Calculated properties

| crystal | space group | functional | average volume per atom [Å³ per atom] |
|---|---|---|---|
| orthorhombic TaCoGa2 | Cmcm | r2SCAN | 14.0 |